gas-phase reaction Sb(OtBu)3 → Sb(OtBu)2 + OtBu | a collision-limit estimate on CCSD(T)//PBE0-D3(BJ) (remark: not checked against measurements) | log10 of an upper bound on the high-pressure rate constant in s⁻¹ at 200 °C: -15.9 | log10 of an upper bound on the high-pressure rate constant in s⁻¹ at 300 °C: -9.5 | log10 of an upper bound on the high-pressure rate constant in s⁻¹ at 400 °C: -5.0
glassy InGaZnO₄, In atom (bonded to 4 O at 2.06 to 2.19 Å), quenched structure 6, no defects | r2SCAN meta-GGA (remark: such values missed their lab check, which had only other elements; a learned potential made the glass; the sign means little, as η is near 1) | C_Q (e²qQ/h) of ¹¹⁵In: -284 MHz | asymmetry parameter of the nuclear quadrupole interaction: 0.98
α-quartz SiO2 (P3221), F on O's site next to Hf on Si's site, charge +1 | r2SCAN meta-GGA (remark: such values missed their lab check) | initial-state O 1s core-level binding energy shift relative to the pristine crystal for an atom 4.2 Å from the defect center (higher value of 2 inequivalent site types at that distance): 0.56 eV | ΔEB(Si 2p) w.r.t. perfect bulk (initial-state approx., 1 atom, 4.5 Å from defect center): 1.71 eV | ΔEB(Si 2p) w.r.t. perfect bulk (initial-state approx., 1 atom, 4.6 Å from defect center): 1.20 eV | ΔEB(Si 2p) w.r.t. perfect bulk (initial-state approx., 1 atom, 4.7 Å from defect center): 1.21 eV | ΔEB(O 1s) w.r.t. perfect bulk (initial-state approx., 1 atom, 4.8 Å from defect center): 1.17 eV | ΔEB(O 1s) w.r.t. perfect bulk (initial-state approx., 1 atom, 6.0 Å from defect center): 1.31 eV
alpha-aluminum(III) oxide (No. 167), Zn in an interstitial position (Znᵢ), q = +2, w/o free-carrier scattering, directional avg. | r2SCAN + T-matrix and Boltzmann transport (remark: this method missed its lab check on dopants that give free carriers; the defect's scattering is probably a little low) | defect concentration nd that lowers κL by 10% at 300 K: 2.6e+19 cm⁻³ | defect concentration nd that lowers κL by 50% at 300 K: 4.2e+20 cm⁻³
Co(0001) with Ni on 1/4 of the lattice sites of the first layer | RPBE (remark: the added element's arrangement is assumed) | mean d-band energy of surface-layer Co relative to the Fermi energy: -1.40 eV | mean d-band energy of surface-layer Ni relative to the Fermi energy: -1.58 eV
gas-phase reaction AlBrCl2 → AlBrCl + Cl | rev-vdW-DF2//PBE0-D3(BJ) (remark: not checked against measurements) | 298 K enthalpy of reaction: 456.6 kJ/mol
La-substituted GaN in the layered hexagonal phase, kept flat, with La at 33.3% cation-site occupancy, 0% biaxial strain relative to the wurtzite phase's (0001) plane, one Ga₃₂La₁₆N₄₈ SQS cell | r2SCAN meta-GGA (remark: not checked against measurements) | lattice parameter a: 3.445 Å | c: 6.048 Å
the gas-phase dissociative ionization e⁻ + InMe2Br → InMe2⁺ + Br + 2 e⁻ | ωB97M-V//ωB97X-D3(BJ) (remark: not checked against measurements) | 0 K thermochemical threshold energy: 9.58 eV
Ge(100)-(2×1), with one H on each dimer atom, reaction GeCl4 → GeCl3* + Cl*, 1.28 nm² cell | r2SCAN+rVV10 (remark: not checked against measurements) | adsorbed-product state energy with respect to the isolated reactants: -0.71 eV
iridium thermal ALD on Ir(111), precursor IrCl(CO)₃, second reactant O₂, third reactant H₂, doses: 10 Pa for 2 s then 100 Pa for 10 s then 100 Pa for 10 s, with 5 s purges | a mean-field microkinetic model on rev-vdW-DF2 (worse than guessing on published processes) (remark: this model missed its lab check; the model has no sink for the precursor's carbon, so any that stays limits growth; self-limited growth) | net Ir deposition per ALD cycle at 100 °C: 0.41 atoms/nm² | net Ir deposition per ALD cycle at 200 °C: 10 atoms/nm²
cyclo[C(CH₂CH₃)(SiI₃)CHCHCHCH](ads) → cyclo[C(CH₂CH₃)(SiI₂)CHCHCHCH](ads) + I(ads) over Si-terminated CoSi₂ (111) | r2SCAN+rVV10//rev-vdW-DF2 (remark: not checked against measurements) | reaction energy E_rxn, non-interacting separate adsorbates: -1.90 eV
gaseous VF5, name: vanadium pentafluoride | ωB97M-V//ωB97X-D3(BJ) (remark: not checked against measurements) | ionization energy (adiabatic): 12.97 eV | VEA: 3.88 eV | electron affinity E(optimized neutral) − E(optimized anion): 4.49 eV | vertical detachment energy of the anion: 5.04 eV